Simulation summary

Formula; Space group; System; Functional; Result
CaRu2Zn2B; P4/mmm; Au substituting for Ru, 1 in 8; DFT-PBEsol; DOS within ~0.4 eV of EF 0.511 states/eV per atom
CrMo3Hf2; R-3m, #166; neutral molybdenum-on-chromium antisite defect (Mo_Cr), simulation box of 24 atoms; r2SCAN+rVV10; DOS within ~0.4 eV of EF 0.560 states/eV per atom
Sn4PtRh3Ca2; P-4m2, #115; -; DFT-PBEsol; DOS within ~0.4 eV of EF 0.549 states/eV per atom
CaMg3Al8; P3m1; -; HSE12; DOS within ~0.4 eV of EF 0.361 states/eV per atom
Pt2SSeTe2; P-3m1, #164; arsenic-on-sulfur substitution (As_S), 1 in every 6 substituted; DFT (LDA); DOS within ~0.4 eV of EF 0.365 states/eV per atom
Ti5Se4; I4/m; Na substituting for Ti (7-fold site), 6.67% Na; DFT-PBEsol; DOS within ~0.4 eV of EF 0.772 states/eV per atom
Ti2V8GeSi5; P1; neutral Ti vacancy, 32-atom cell; DFT-HSE06; DOS within ~0.4 eV of EF 0.490 states/eV per atom
W5MoTa12; Cm, #8; middle impurity pair; DFT-PBEsol; "DOS within ~0.4 eV of EF 0.909 states/eV per atom; pair binding energy (negative = bound) -0.004 eV"
Al6VNb; P4/mmm, #123; neutral aluminum monovacancy (v_Al) (next to 8 Al and 4 V), simulation box of 32 atoms; DFT-PBEsol; DOS within ~0.4 eV of EF 0.397 states/eV per atom
Ga2Pt9Y; P4/mmm, #123; -; vdW-DF2; DOS within ~0.4 eV of EF 0.571 states/eV per atom
Cu4AgCa; F-43m, #216; hafnium-on-calcium substitution (Hf_Ca), 1 in every 4 substituted; N12; DOS within ~0.4 eV of EF 0.449 states/eV per atom
Y6AsSe5; C2/m; -; r2SCAN+rVV10+SOC; DOS within ~0.4 eV of EF 0.436 states/eV per atom